DFT results

amorphous In-Ga-Zn oxide (In:Ga:Zn = 2:2:1), O atom (bonded to 1 In, 2 Ga and 1 Zn; 3.81 Å from the defect) at interstitial H (charge +1; as a hydroxyl; nearest metals Ga at 2.5 Å, Ga at 2.5 Å, In at 2.6 Å, Ga at 2.7 Å and In at 3.1 Å) | HSE06 on r²SCAN geometries (remark: such values missed their lab check; a learned potential made the glass) | oxygen-17 quadrupolar coupling C_Q: 3.62 MHz
amorphous In-Zn oxide (In:Zn = 1:1), O atom (bonded to 1 In and 3 Zn at 1.98 to 2.11 Å), defect-free, quenched sample 3 | HSE06 on r²SCAN geometries (remark: such values missed their lab check; a learned potential made the glass; the sign means little, as η is near 1) | oxygen-17 quadrupolar coupling C_Q: -2.47 MHz
InGaZnO₄ in a low-density amorphous state at 5.53 g/cm³, O atom (bonded to 1 In, 2 Ga and 1 Zn at 1.90 to 2.19 Å), pristine, quenched model 2 | r2SCAN (remark: such values missed their lab check; a learned potential made the glass) | oxygen-17 quadrupolar coupling C_Q: 3.28 MHz | asymmetry ηQ of the quadrupole coupling tensor: 0.33
amorphous In-Ga-Zn-O (In:Ga:Zn = 1:1:2), O atom (bonded to 1 In and 2 Zn; to 2 In and 2 Zn without the defect; 3.20 Å from the defect) at an O vacancy (charge 0; the missing O was bonded to 1 In and 2 Zn; nearest metals In at 1.8 Å, Zn at 1.8 Å, Zn at 2.2 Å, Zn at 2.8 Å and In at 3.4 Å) | LAK on r²SCAN geometries (remark: such values missed their lab check; a learned potential made the glass) | oxygen-17 quadrupolar coupling C_Q: -2.98 MHz
amorphous oxide of Ga and Zn in the atomic ratio 2:1, O atom (bonded to 2 Ga and 1 Zn; 3.79 Å from the defect) at interstitial H (charge +1; as a hydroxyl; nearest metals Ga at 2.4 Å, Ga at 2.5 Å, Zn at 2.8 Å, Zn at 2.9 Å and Zn at 3.3 Å) | r2SCAN (remark: such values missed their lab check; a learned potential made the glass; includes a lasting rearrangement of the glass; the sign means little, as η is near 1) | oxygen-17 quadrupolar coupling C_Q: 4.85 MHz | asymmetry ηQ of the quadrupole coupling tensor: 0.91
amorphous oxide of In and Ga in the atomic ratio 3:1, O atom (bonded to 4 In at 2.11 to 2.29 Å), pristine, quenched model 3 | HSE06 on r²SCAN geometries (remark: such values missed their lab check; a learned potential made the glass; the sign means little, as η is near 1) | oxygen-17 quadrupolar coupling C_Q: 1.27 MHz
amorphous In-Ga-Zn oxide (In:Ga:Zn = 2:1:1), O atom (bonded to 2 In, 1 Ga and 1 Zn; 2.76 Å from the defect) at interstitial H (charge -1; as a hydroxyl; nearest metals In at 2.5 Å, Zn at 2.5 Å, In at 2.6 Å, In at 2.6 Å and Zn at 2.7 Å) | r2SCAN (remark: such values missed their lab check; a learned potential made the glass; metals trap two of the electrons, and in HSE06 such forms are almost never as stable as charge +1) | oxygen-17 quadrupolar coupling C_Q: 4.25 MHz | asymmetry ηQ of the quadrupole coupling tensor: 0.66
amorphous oxide of Ga and Zn in the atomic ratio 1:1, O atom (bonded to 1 Ga and 2 Zn; 3.97 Å from the defect) at an O vacancy holding one H (charge +1; as H on metal; the missing O was bonded to 2 Ga and 1 Zn; nearest metals Zn at 1.9 Å, Ga at 2.1 Å, Ga at 2.2 Å, Ga at 3.2 Å and Zn at 3.2 Å) | LAK on r²SCAN geometries (remark: such values missed their lab check; a learned potential made the glass) | oxygen-17 quadrupolar coupling C_Q: 4.70 MHz
amorphous In-Ga-Zn-O (In:Ga:Zn = 5:1:6), O atom (bonded to 2 In and 1 Zn at 1.89 to 2.11 Å), pristine, quenched model 1 | LAK on r²SCAN geometries (remark: such values missed their lab check; a learned potential made the glass) | oxygen-17 quadrupolar coupling C_Q: 4.15 MHz
non-crystalline Ga₂O₃, O atom (bonded to 3 Ga; 3.55 Å from the defect) at an O vacancy holding two H (charge +2; as one H on metal and a hydroxyl; the missing O was bonded to 3 Ga; nearest metals Ga at 1.8 Å, Ga at 1.9 Å, Ga at 2.4 Å, Ga at 3.1 Å and Ga at 3.5 Å) | LAK on r²SCAN geometries (remark: such values missed their lab check; a learned potential made the glass; the sign means little, as η is near 1) | oxygen-17 quadrupolar coupling C_Q: 2.83 MHz
amorphous In-Ga-Zn-O (In:Ga:Zn = 3:2:1), O atom (bonded to 3 In; 2.87 Å from the defect) at an O vacancy (charge 0; the missing O was bonded to 3 In and 1 Ga; nearest metals Ga at 1.4 Å, In at 1.8 Å, In at 2.3 Å, In at 2.9 Å and Ga at 3.7 Å) | HSE06 on r²SCAN geometries (remark: such values missed their lab check; a learned potential made the glass; the structure isn't a minimum in HSE06) | oxygen-17 quadrupolar coupling C_Q: 6.01 MHz
amorphous oxide of In and Ga in the atomic ratio 1:2, O atom (bonded to 3 Ga; 2.12 Å from the defect) at an O vacancy (charge +2; the missing O was bonded to 1 In and 2 Ga; nearest metals In at 1.9 Å, Ga at 2.0 Å, Ga at 2.1 Å, In at 3.3 Å and In at 3.4 Å) | LAK on r²SCAN geometries (remark: such values missed their lab check; a learned potential made the glass; includes a lasting rearrangement of the glass; the sign means little, as η is near 1) | oxygen-17 quadrupolar coupling C_Q: -3.79 MHz
amorphous oxide of In and Zn in the atomic ratio 1:3, O atom (bonded to 4 Zn; 3.73 Å from the defect) at interstitial H (charge -1; as H on metal; nearest metals Zn at 1.7 Å, Zn at 1.7 Å, Zn at 2.5 Å, Zn at 2.7 Å and Zn at 2.8 Å) | r2SCAN (remark: such values missed their lab check; a learned potential made the glass; usually not the lowest form at this charge) | oxygen-17 quadrupolar coupling C_Q: 1.51 MHz | asymmetry ηQ of the quadrupole coupling tensor: 0.45
amorphous In-Ga-Zn-O (In:Ga:Zn = 1:2:1), O atom (bonded to 3 In and 1 Zn; 3.91 Å from the defect) at interstitial H (charge -1; as H on metal; nearest metals In at 1.8 Å, Ga at 2.2 Å, Ga at 2.7 Å, Zn at 3.1 Å and In at 3.1 Å) | LAK on r²SCAN geometries (remark: such values missed their lab check; a learned potential made the glass; usually not the lowest form at this charge) | oxygen-17 quadrupolar coupling C_Q: 2.10 MHz
amorphous In-Ga-Zn-O (In:Ga:Zn = 1:1:4), O atom (bonded to 2 In and 2 Zn; 2.73 Å from the defect) at interstitial H (charge -1; as H on metal; nearest metals Zn at 1.6 Å, Zn at 2.0 Å, Zn at 2.5 Å, Zn at 2.7 Å and Zn at 3.1 Å) | LAK on r²SCAN geometries (remark: such values missed their lab check; a learned potential made the glass; usually not the lowest form at this charge) | oxygen-17 quadrupolar coupling C_Q: -2.03 MHz
amorphous In-Ga-Zn-O (In:Ga:Zn = 1:3:6), O atom (bonded to 2 Ga and 2 Zn; 2.74 Å from the defect) at an O vacancy (charge 0; the missing O was bonded to 1 In, 1 Ga and 2 Zn; nearest metals Ga at 1.7 Å, Zn at 1.7 Å, Zn at 1.9 Å, In at 2.8 Å and Ga at 3.5 Å) | r2SCAN (remark: such values missed their lab check; a learned potential made the glass; the sign means little, as η is near 1) | oxygen-17 quadrupolar coupling C_Q: -2.52 MHz | asymmetry ηQ of the quadrupole coupling tensor: 0.93
amorphous In-Ga-Zn-O (In:Ga:Zn = 2:1:2), O atom (bonded to 2 In and 2 Zn; to 1 In and 2 Zn without the defect; 2.83 Å from the defect) at an O vacancy holding one H (charge -1; as H on metal; the missing O was bonded to 2 In and 2 Zn; nearest metals In at 2.2 Å, In at 2.2 Å, Zn at 2.5 Å, Zn at 2.9 Å and Zn at 3.0 Å) | r2SCAN (remark: such values missed their lab check; a learned potential made the glass; it may ionize in a larger cell; metals trap two of the electrons, and in HSE06 such forms are almost never as stable as charge +1; includes a lasting rearrangement of the glass) | oxygen-17 quadrupolar coupling C_Q: -1.77 MHz | asymmetry ηQ of the quadrupole coupling tensor: 0.73
amorphous In-Ga-Zn oxide (In:Ga:Zn = 3:1:2), O atom (bonded to 3 In and 1 Zn; 2.99 Å from the defect) at an O vacancy holding one H (charge -1; as H on metal; the missing O was bonded to 2 In and 1 Ga; nearest metals In at 2.0 Å, In at 2.3 Å, Ga at 2.4 Å, Ga at 3.0 Å and Zn at 3.5 Å) | LAK on r²SCAN geometries (remark: such values missed their lab check; a learned potential made the glass; metals trap two of the electrons, and in HSE06 such forms are almost never as stable as charge +1) | oxygen-17 quadrupolar coupling C_Q: 3.73 MHz
amorphous In-Ga-Zn-O (In:Ga:Zn = 2:1:3), O atom (bonded to 1 In, 1 Ga and 1 Zn; 3.83 Å from the defect) at interstitial H (charge -1; as a hydroxyl; nearest metals Zn at 2.4 Å, Zn at 2.6 Å, In at 2.7 Å, In at 2.7 Å and Zn at 2.8 Å) | HSE06 on r²SCAN geometries (remark: such values missed their lab check; a learned potential made the glass; it may ionize in a larger cell; metals trap two of the electrons, and in HSE06 such forms are almost never as stable as charge +1; includes a lasting rearrangement of the glass) | oxygen-17 quadrupolar coupling C_Q: 4.70 MHz
amorphous oxide of In and Ga in the atomic ratio 1:5, O atom (bonded to 1 In and 2 Ga at 1.86 to 2.08 Å), pristine, quenched model 1 | LAK on r²SCAN geometries (remark: such values missed their lab check; a learned potential made the glass) | oxygen-17 quadrupolar coupling C_Q: 4.49 MHz
amorphous oxide of In and Zn in the atomic ratio 2:1, O atom (bonded to 3 In and 1 Zn; 3.02 Å from the defect) at interstitial H (charge +1; as a hydroxyl; nearest metals Zn at 2.4 Å, Zn at 2.5 Å, In at 2.6 Å, In at 2.7 Å and In at 2.9 Å) | r2SCAN (remark: such values missed their lab check; a learned potential made the glass) | oxygen-17 quadrupolar coupling C_Q: -2.80 MHz | asymmetry ηQ of the quadrupole coupling tensor: 0.42
amorphous oxide of In and Ga in the atomic ratio 1:1, O atom (bonded to 2 In and 1 Ga; 3.10 Å from the defect) at interstitial H (charge -1; as H on metal; nearest metals Ga at 1.6 Å, In at 1.9 Å, Ga at 2.7 Å, In at 2.9 Å and Ga at 3.0 Å) | r2SCAN (remark: such values missed their lab check; a learned potential made the glass; usually not the lowest form at this charge) | oxygen-17 quadrupolar coupling C_Q: 4.94 MHz | asymmetry ηQ of the quadrupole coupling tensor: 0.83
amorphous In-Ga-Zn oxide (In:Ga:Zn = 4:1:1), O atom (bonded to 2 In, 1 Ga and 1 Zn; 2.58 Å from the defect) at interstitial H (charge -1; as H on metal; nearest metals Zn at 1.7 Å, In at 2.1 Å, Ga at 2.2 Å, In at 3.2 Å and In at 3.7 Å) | LAK on r²SCAN geometries (remark: such values missed their lab check; a learned potential made the glass; usually not the lowest form at this charge; includes a lasting rearrangement of the glass) | oxygen-17 quadrupolar coupling C_Q: -3.12 MHz
non-crystalline In₂O₃, O atom (bonded to 3 In at 2.06 to 2.17 Å), pristine, quenched model 4 | HSE06 on r²SCAN geometries (remark: such values missed their lab check; a learned potential made the glass) | oxygen-17 quadrupolar coupling C_Q: 3.94 MHz
amorphous In-Ga-Zn-O (In:Ga:Zn = 3:1:1), O atom (bonded to 1 In and 2 Ga at 1.83 to 2.21 Å), pristine, quenched model 3 | r²SCAN with semicore states (remark: such values missed their lab check; a learned potential made the glass) | oxygen-17 quadrupolar coupling C_Q: 4.94 MHz
amorphous In-Ga-Zn oxide (In:Ga:Zn = 1:3:2), O atom (bonded to 1 In and 2 Ga; 2.62 Å from the defect) at an O vacancy holding one H (charge -1; as H on metal; the missing O was bonded to 2 In and 1 Ga; nearest metals In at 1.4 Å, In at 1.8 Å, Ga at 2.3 Å, Zn at 3.4 Å and Zn at 3.4 Å) | HSE06 on r²SCAN geometries (remark: such values missed their lab check; a learned potential made the glass; metals trap two of the electrons, and in HSE06 such forms are almost never as stable as charge +1) | oxygen-17 quadrupolar coupling C_Q: -6.43 MHz
amorphous In-Ga-Zn oxide (In:Ga:Zn = 1:4:1), O atom (bonded to 1 In, 1 Ga and 1 Zn at 1.84 to 2.07 Å) (the lower in coupling of 2 such), defect-free, quenched sample 1 | r²SCAN with semicore states (remark: such values missed their lab check; a learned potential made the glass) | oxygen-17 quadrupolar coupling C_Q: 3.16 MHz
amorphous oxide of In and Zn in the atomic ratio 5:1, O atom (bonded to 2 In and 2 Zn at 1.98 to 2.30 Å), pristine, quenched model 2 | LAK on r²SCAN geometries (remark: such values missed their lab check; a learned potential made the glass) | oxygen-17 quadrupolar coupling C_Q: -2.26 MHz
amorphous In-Ga-Zn-O (In:Ga:Zn = 4:2:3), O atom (bonded to 1 In, 1 Ga and 1 Zn; 3.19 Å from the defect) at an O vacancy holding one H (charge -1; as H on metal; the missing O was bonded to 3 In; nearest metals In at 1.7 Å, In at 2.1 Å, In at 2.3 Å, Ga at 3.0 Å and Zn at 3.1 Å) | r2SCAN (remark: such values missed their lab check; a learned potential made the glass; it may ionize in a larger cell; metals trap two of the electrons, and in HSE06 such forms are almost never as stable as charge +1; the sign means little, as η is near 1) | oxygen-17 quadrupolar coupling C_Q: 4.62 MHz | asymmetry ηQ of the quadrupole coupling tensor: 1